Calculated properties

crystal	symmetry	theory	remark	top zone-centre optical mode [1/cm]
KrF$_3$	No. 14	PET-MAD-S 1.6+D3(BJ) (machine-learned potential)	doubtful: it relaxed to a cell whose proportions differ from the given one's by over 8%; without LO-TO splitting	608
Nb$_4$Au$_3$ intermetallic	No. 191	PET-MAD-S 1.6 (machine-learned potential)	without LO-TO splitting	312
potassium sodium phosphide (K$_2$NaP)	No. 194	BLYP+D3(BJ)	without LO-TO splitting	214
MoIr3Si5	P3m1	PBEsol	without LO-TO splitting	368
TiAg$_5$ intermetallic	No. 65	PBEsol	without LO-TO splitting	206
Lu$_9$ZnGa$_2$ intermetallic	No. 65	r2SCAN	without LO-TO splitting	158
Ti$_4$NiAu$_3$ intermetallic	No. 123	MACE-MPA-0 (machine-learned potential)	without LO-TO splitting	228
francium potassium copper antimonide (FrK$_2$Cu$_3$Sb$_2$)	No. 166	PET-MAD-S 1.6 (machine-learned potential)	without LO-TO splitting	250
CoNi$_2$Pt$_3$Al$_6$ intermetallic	No. 6	MACE-MPA-0 (machine-learned potential)	without LO-TO splitting	364
FeNiCu$_2$ intermetallic	No. 119	EAM (force field)	without LO-TO splitting	286
TaRhCu2Ni2	Imm2	HSE06	without LO-TO splitting	415
V$_2$CSb	No. 194	HSE06	without LO-TO splitting	676
cadmium scandium oxide (CdSc$_2$O$_4$)	No. 111	MACE-MPA-0 (machine-learned potential)	without LO-TO splitting	612
Hf2ZrWNi2Si6	Cm	SevenNet-0 (machine-learned potential)	without LO-TO splitting	405
Ir4HgAl3	P4/mmm	MACE-MPA-0 (machine-learned potential)	doubtful: it relaxed to a cell whose proportions differ from the given one's by over 8%; without LO-TO splitting	336
rhenium germanide (Re$_3$Ge)	No. 139	PET-OMat-S (machine-learned potential)	without LO-TO splitting	193